DFT results

Within DFT-LDA, a neutral silicon monovacancy (site 1 of 2) in Sn₃GeSi₂N₈ [Pm, No. 6] (28-atom cell, from the pure elements) (remark: doubtful: it includes the strain energy of another functional's geometry) is found to have a defect formation enthalpy ΔHf of 10.81 eV.